Compound, Space group, Case, Theory, Remark, Result
TiPdNi2Si4, Pm, -, LDA, -, lattice parameter a 5.639 Å; unit cell dimension b 2.954 Å; c-axis length 6.309 Å; crystallographic density D_x 6.068 g/cm3; average nearest-neighbor distance 2.363 Å; lattice parameter β (conventional cell) 91.01 °
MnNi7O8, Fm-3m, -, PBE+U, -, magnetic moment per atom 0.19 μB/atom
Hf3VS8, P-3m1, biaxially strained by +1% in the (0001) plane, HSE03, -, magnetic moment per atom 0.08 μB/atom
Ge3Si, P-4m2, +2% uniaxial strain along [001], Tersoff (force field), -, volume per atom 22.1 Å³/atom
ordered Sc0.8Al0.2N, C2/m, -, r²SCAN+D3(BJ)-ATM, -, static k value 43.5
Sc4InN5, R-3m, "-3% biaxial strain in the (0001) plane, other dimensions held", PBE, -, average nearest-neighbor distance 2.222 Å; min. In–1NN distance 2.283 Å; longest In bond length in the first coordination shell 2.283 Å
Ga2SeTe2, -, "sheet, using the Sc2SeTe2 cell parameters", PBEsol, -, computed E_gap 0.00 eV
ordered Ga0.875Al0.125Sb, Pmm2, -, LDA, without LO-TO splitting, top zone-centre optical mode 330 cm-1
ordered In0.5Al0.5P, P3m1, +3% uniaxial strain parallel to [1-100], GFN1-xTB (tight binding), -, volume per atom 24.3 Å³/atom
W2Mo2S7Se, P3m1, at 1 gigapascals, r²SCAN+D3(BJ), -, computed E_gap 0.80 eV
wurtzite LiBr, P63mc, -4.5% uniaxial strain along [1-100], PET-MAD-S 1.6 (machine-learned potential), -, "strain energy 2.728 meV atom⁻¹; σ (uniaxial, tension positive) -0.687 GPa"
SbP4TaO10, Pc, -1% biaxial strain in the (010) plane, HSE06+D3(BJ), -, computed min. direct gap 2.615 eV